{"compound": "wurtzite aluminum nitride", "space_group": "#186", "system": "substitutional Re impurity at the Al site, charge -1, spin 5/2, about C3v symmetry, nucleus: N with 3 Al at 1.85 Å and 1 Re at 2.09 Å, 2.09 Å from the atom with the most spin", "method": "DFT-HSE06", "¹⁴N A-tensor eigenvalue of smallest magnitude [MHz]": 0.21, "principal component of A(¹⁴N) with the second-largest magnitude [MHz]": 0.21, "principal ¹⁴N hyperfine coupling constant of largest magnitude [MHz]": -1.73, "core-polarization contribution to the ¹⁴N isotropic hyperfine coupling constant [MHz]": -0.93}